Simulation summary

wurtzite AlN in P63mc, hexagonal, Zn_Al-H_i complex, ground-state configuration in each charge state | HSE06 (remark: not checked against measurements) | lowest principal value of the elastic dipole (positive if it expands the crystal) (charge 0) 9.6 eV | middle principal value of the elastic dipole (positive if it expands the crystal) (charge 0) 9.6 eV | highest principal value of the elastic dipole (positive if it expands the crystal) (charge 0) 13.4 eV
HfZrO4 in Pc, monoclinic, Cr_i, ordered alloy, at the energy minimum of the migration path | HSE06 (remark: a rival form or path lies close; the supercell may bias an open shell's anisotropy; not checked against measurements) | lowest principal value of the elastic dipole (positive if it expands the crystal) (charge +3, Fermi level at the valence band top) 15.3 eV | middle principal value of the elastic dipole (positive if it expands the crystal) (charge +3, Fermi level at the valence band top) 20.7 eV | highest principal value of the elastic dipole (positive if it expands the crystal) (charge +3, Fermi level at the valence band top) 42.3 eV
theta-Al2O3 in C2/m, N on O's site, in its lowest form at each charge | r2SCAN (remark: the supercell may bias an open shell's anisotropy; not checked against measurements) | lowest principal value of the elastic dipole (positive if it expands the crystal) (charge 0) 0.4 eV | middle principal value of the elastic dipole (positive if it expands the crystal) (charge 0) 4.0 eV | highest principal value of the elastic dipole (positive if it expands the crystal) (charge 0) 4.7 eV
HfO2 in Pca21, interstitial H next to interstitial O, in its lowest form at each charge | DD-r2SCAN (remark: not checked against measurements) | lowest principal value of the elastic dipole (positive if it expands the crystal) (charge -1, Fermi level at the valence band top) 7.3 eV | middle principal value of the elastic dipole (positive if it expands the crystal) (charge -1, Fermi level at the valence band top) 13.5 eV | highest principal value of the elastic dipole (positive if it expands the crystal) (charge -1, Fermi level at the valence band top) 20.1 eV
β-Si3N4, B_Si-C_Si complex, ground-state configuration in each charge state | r2SCAN (remark: the pair may not be bound; not checked against measurements) | lowest principal value of the elastic dipole (positive if it expands the crystal) (charge -1, Fermi level at the valence band top) -29.1 eV | middle principal value of the elastic dipole (positive if it expands the crystal) (charge -1, Fermi level at the valence band top) -27.8 eV | highest principal value of the elastic dipole (positive if it expands the crystal) (charge -1, Fermi level at the valence band top) -26.9 eV
4H-SiC, Ni_Si, ground-state configuration in each charge state | HSE06 (remark: not checked against measurements) | lowest principal value of the elastic dipole (positive if it expands the crystal) (charge -1, Fermi level at the valence band top) 3.0 eV | middle principal value of the elastic dipole (positive if it expands the crystal) (charge -1, Fermi level at the valence band top) 3.0 eV | highest principal value of the elastic dipole (positive if it expands the crystal) (charge -1, Fermi level at the valence band top) 7.4 eV
α-quartz SiO2 in P3221, interstitial Al, in the lowest form on its migration path | PBEsol (remark: a rival form or path lies close; not checked against measurements) | lowest principal value of the elastic dipole (positive if it expands the crystal) (charge +3, Fermi level at the valence band top) -3.2 eV | middle principal value of the elastic dipole (positive if it expands the crystal) (charge +3, Fermi level at the valence band top) -1.1 eV | highest principal value of the elastic dipole (positive if it expands the crystal) (charge +3, Fermi level at the valence band top) -0.5 eV
diamond cubic Si in Fd-3m, Al on Si's site next to interstitial Ni, in its lowest form at each charge | HSE06 | lowest principal value of the elastic dipole (positive if it expands the crystal) (charge -1, Fermi level at the valence band top) 4.1 eV | middle principal value of the elastic dipole (positive if it expands the crystal) (charge -1, Fermi level at the valence band top) 6.0 eV | highest principal value of the elastic dipole (positive if it expands the crystal) (charge -1, Fermi level at the valence band top) 7.1 eV
monoclinic ZrO2, C_O-C_O complex, ground-state configuration in each charge state | r2SCAN (remark: the supercell may bias an open shell's anisotropy; not checked against measurements) | lowest principal value of the elastic dipole (positive if it expands the crystal) (charge +1, Fermi level at the valence band top) -1.2 eV | middle principal value of the elastic dipole (positive if it expands the crystal) (charge +1, Fermi level at the valence band top) 1.7 eV | highest principal value of the elastic dipole (positive if it expands the crystal) (charge +1, Fermi level at the valence band top) 7.7 eV
InGaZnO4 in P2/m, monoclinic, Hf_In-V_Ga complex, cation-ordered cell, minimum-energy defect configuration for every charge state | HSE06 (remark: not checked against measurements) | lowest principal value of the elastic dipole (positive if it expands the crystal) (charge -2, Fermi level at the valence band top) -3.6 eV | middle principal value of the elastic dipole (positive if it expands the crystal) (charge -2, Fermi level at the valence band top) 5.7 eV | highest principal value of the elastic dipole (positive if it expands the crystal) (charge -2, Fermi level at the valence band top) 12.7 eV
fluorite CaF2, V_Ca-V_F complex, ground-state configuration in each charge state | DD-r2SCAN (remark: the supercell may bias an open shell's anisotropy; not checked against measurements) | lowest principal value of the elastic dipole (positive if it expands the crystal) (charge 0) 0.5 eV | middle principal value of the elastic dipole (positive if it expands the crystal) (charge 0) 4.4 eV | highest principal value of the elastic dipole (positive if it expands the crystal) (charge 0) 5.4 eV
β-Ga2O3 in C2/m, monoclinic, F_O-Li_Ga complex, ground-state configuration in each charge state | r2SCAN (remark: not checked against measurements) | lowest principal value of the elastic dipole (positive if it expands the crystal) (charge -1, Fermi level at the valence band top) 0.0 eV | middle principal value of the elastic dipole (positive if it expands the crystal) (charge -1, Fermi level at the valence band top) 0.5 eV | highest principal value of the elastic dipole (positive if it expands the crystal) (charge -1, Fermi level at the valence band top) 0.9 eV
BN in F-43m, Si on B's site next to interstitial H, in its lowest form at each charge | HSE06 (remark: not checked against measurements) | lowest principal value of the elastic dipole (positive if it expands the crystal) (charge 0) 18.7 eV | middle principal value of the elastic dipole (positive if it expands the crystal) (charge 0) 26.8 eV | highest principal value of the elastic dipole (positive if it expands the crystal) (charge 0) 26.8 eV
MgO in Fm-3m, Na on Mg's site next to a vacancy of O, in its lowest form at each charge | HSE06 (remark: not checked against measurements) | lowest principal value of the elastic dipole (positive if it expands the crystal) (charge +1, Fermi level at the valence band top) 5.3 eV | middle principal value of the elastic dipole (positive if it expands the crystal) (charge +1, Fermi level at the valence band top) 10.0 eV | highest principal value of the elastic dipole (positive if it expands the crystal) (charge +1, Fermi level at the valence band top) 10.0 eV
zinc-blende GaAs in F-43m, cubic, Zr_Ga-V_Ga complex, at the energy minimum of the migration path | HSE06 (remark: a rival form or path lies close; the same calculation in r2SCAN missed its lab check) | lowest principal value of the elastic dipole (positive if it expands the crystal) (charge -2, Fermi level at the valence band top) -7.6 eV | middle principal value of the elastic dipole (positive if it expands the crystal) (charge -2, Fermi level at the valence band top) -3.8 eV | highest principal value of the elastic dipole (positive if it expands the crystal) (charge -2, Fermi level at the valence band top) -1.9 eV
hexagonal GaN, Al_i, at the energy minimum of the migration path | PBEsol (remark: not checked against measurements) | lowest principal value of the elastic dipole (positive if it expands the crystal) (charge +3, Fermi level at the valence band top) 8.4 eV | middle principal value of the elastic dipole (positive if it expands the crystal) (charge +3, Fermi level at the valence band top) 19.2 eV | highest principal value of the elastic dipole (positive if it expands the crystal) (charge +3, Fermi level at the valence band top) 19.2 eV
hcp Ru, Pd_Ru-V_Ru complex, at the energy minimum of the migration path | r2SCAN (remark: a rival form or path lies close; the same calculation in PBEsol missed its lab check) | lowest principal value of the elastic dipole (positive if it expands the crystal) -6.7 eV | middle principal value of the elastic dipole (positive if it expands the crystal) -6.0 eV | highest principal value of the elastic dipole (positive if it expands the crystal) -5.4 eV
theta-TaN, Cl_N | RPBE (remark: not checked against measurements) | lowest principal value of the elastic dipole (positive if it expands the crystal) 17.4 eV | middle principal value of the elastic dipole (positive if it expands the crystal) 17.4 eV | highest principal value of the elastic dipole (positive if it expands the crystal) 19.9 eV
cubic Y2O3 in Ia-3, interstitial O next to interstitial O, in its lowest form at each charge | HSE06 (remark: the pair may not be bound; the supercell may bias an open shell's anisotropy; not checked against measurements) | lowest principal value of the elastic dipole (positive if it expands the crystal) (charge +2, Fermi level at the valence band top) 11.4 eV | middle principal value of the elastic dipole (positive if it expands the crystal) (charge +2, Fermi level at the valence band top) 19.0 eV | highest principal value of the elastic dipole (positive if it expands the crystal) (charge +2, Fermi level at the valence band top) 24.7 eV
bixbyite In2O3, Y_In, ground-state configuration in each charge state | DD-r2SCAN (remark: the supercell may bias an open shell's anisotropy; not checked against measurements) | lowest principal value of the elastic dipole (positive if it expands the crystal) (charge +1, Fermi level at the valence band top) 4.4 eV | middle principal value of the elastic dipole (positive if it expands the crystal) (charge +1, Fermi level at the valence band top) 9.1 eV | highest principal value of the elastic dipole (positive if it expands the crystal) (charge +1, Fermi level at the valence band top) 10.7 eV
A-type La2O3, N_O-N_O complex, ground-state configuration in each charge state | DD-r2SCAN (remark: the supercell may bias an open shell's anisotropy; not checked against measurements) | lowest principal value of the elastic dipole (positive if it expands the crystal) (charge +2, Fermi level at the valence band top) 10.9 eV | middle principal value of the elastic dipole (positive if it expands the crystal) (charge +2, Fermi level at the valence band top) 12.3 eV | highest principal value of the elastic dipole (positive if it expands the crystal) (charge +2, Fermi level at the valence band top) 13.4 eV